DFT results

We ran PBEsol on Fr$_{2}$AgAsCl$_{6}$ (Fm$\bar{3}$m) ((001)-plane biaxial strain: +2.4%, cell clamped out of plane) (remark: without LO-TO splitting) and found that its highest optical phonon frequency at Γ is 243 1/cm.

We ran HSE06 on LaPtBi$_{2}$ (P4/nmm) and found that its E$_{form}$ is -0.85 eV atom⁻¹.

We ran PET-OMAD-S (machine-learned potential) on Mo2Ga2C (P63/mmc) and found that its E$_{form}$ is -0.19 eV atom⁻¹.

When Na$_{2}$Al$_{2}$P$_{2}$S (C2/m) is calculated with PBEsol, the compression modulus is 38 GPa.